DFT results

amorphous In-Ga-Zn-O (In:Ga:Zn = 10:1:1), O atom (of those within 4 Å) whose 1s level changes most at an O vacancy holding one H (charge -1; with two electrons trapped on metals)
functional: DFT (r2SCAN)
remark: such values missed their lab check; a learned potential made the glass; most sites may ionize in a larger cell; some sites aren't minima in HSE06; some sites include a lasting rearrangement of the glass; most sites are probably less stable than at charge +1
mean ¹⁷O abs(C_Q), 4 sites bonded to 3 In: 4.60 MHz
mean abs(C_Q) of ¹⁷O bonded to 3 In and 1 Zn (3 sites): 2.12 MHz
mean ¹⁷O abs(C_Q), 3 sites bonded to 4 In: 2.63 MHz

diamond (carbon), S substitutional (S_C), net spin moment: 0 μB for charge +2, 1 μB for charge +1
functional: DD-r²SCAN
E(+2/+1) - E_VBM: 2.55 eV
E_CBM - E(+2/+1): 3.04 eV

MgO (space group Fm-3m), interstitial Al, charge +3
functional: r²SCAN + T-matrix
remark: not checked against measurements; the defect's scattering is probably a little low; a charged defect's resonance can depend on the cell's size
minimum resonant phonon-scattering frequency, sharp or broad, from the phase shifts δ(ω): 4.0 THz

surface reaction BBr(ads) → B(ads) + Br(ads) on Mo(111)
functional: harmonic transition-state theory on optB88-vdW//rev-vdW-DF2
remark: the same calculation in rev-vdW-DF2 missed its lab check on barriers; no saddle, as the path falls straight to the products; a reactant or product has no intact minimum
common logarithm of the rate constant of the back reaction in s⁻¹ per site, at 300 °C and unit coverages: -32.6

amorphous HfO2 with 6.7 OH per nm², O atom (in CH4AlO; bonded to H and Al, and to Hf of the surface; accepting an H bond from O, donating an H bond to O) of the adsorbed product of the step O-AlMe2* + H2O → O-AlMe(OH)* + CH4 (earlier: AlMe3 monomer binds at O-H and loses Me as CH4), coverage 0.84 per nm²
functional: HSE06 ΔSCF on r²SCAN+rVV10 geometries
remark: not checked against measurements; one small patch, and a learned potential made the glass; the product may have lower forms
O 1s core-level shift with respect to O bound to 2 H atoms in gaseous H2O: -3.42 eV

amorphous Ga-Zn oxide (Ga:Zn = 1:2), O atom (bonded to 1 Ga and 3 Zn; 3.53 Å from the defect) at an O vacancy holding two H (charge +2; as one H on metal and a hydroxyl; the missing O was bonded to 1 Ga and 3 Zn; nearest metals Zn at 1.7 Å, Zn at 2.0 Å, Zn at 2.9 Å, Ga at 3.0 Å and Zn at 3.1 Å)
functional: DFT (r2SCAN)
remark: not checked against measurements; a learned potential made the glass; includes a lasting rearrangement of the glass; without the cell's charged background, about 0.2 eV higher per unit of positive charge; with the core hole its sign may differ
initial-state ΔBE(O 1s) vs. the O mean in the defect-free film: 0.48 eV
initial-state contribution to the O 1s binding energy shift, referenced to the same atom with no defect present: 0.24 eV

amorphous In-Zn-O with In:Zn = 1:2, O atom (bonded to 1 In and 3 Zn; to 4 Zn without the defect; 2.74 Å from the defect) at interstitial H (charge -1; as H on metal; nearest metals Zn at 1.6 Å, In at 2.2 Å, Zn at 2.4 Å, In at 3.1 Å and Zn at 3.1 Å)
functional: HSE06 on r²SCAN geometries
remark: such values missed their lab check; a learned potential made the glass; usually not the lowest form at this charge
¹⁷O quadrupole coupling constant (C_Q): 3.47 MHz

α-cristobalite SiO2(101) with a single-silanol density of 4.9 nm⁻², band of the antisymmetric C-H stretch of CH3 bonded to Si (6 modes per cell) at the reacting site before the step O-SiMe3* + AlMe2(OiPr) → O-AlMe(OiPr)* + SiMe4 (earlier: SiMe3(NMe2) binds at O-H and loses NMe2 as HNMe2), simulation cell of 1.6 nm²
functional: DFT (PBEsol)
remark: not checked against measurements; rough, from few k-points
total in-plane IR intensity per cell (both components added): 15 km/mol